Calculations on an In atom (bonded to 5 O at 2.09 to 2.19 Å) in low-density amorphous InGaZnO<sub>4</sub> (5.53 g/cm³) (pristine, quenched model 3) with r2SCAN (remark: such values missed their lab check, which had only other elements; a learned potential made the glass) yield a ¹¹⁵In C_Q of -139 MHz and a quadrupolar asymmetry of 0.26.

Calculations on ThCr2Si2-type LaPd<sub>2</sub>As<sub>2</sub> (after r2SCAN structural relaxation) with LAK yield a ρ₀λ product along a (constant mean free path approximation) of 22.0 ×10⁻¹⁶ Ω m², a resistivity–mean free path product for transport along c, constant-λ approximation of 15.2 ×10⁻¹⁶ Ω m² and a ρλ (constant λ, from direction-averaged σ) of 19.1 ×10⁻¹⁶ Ω m².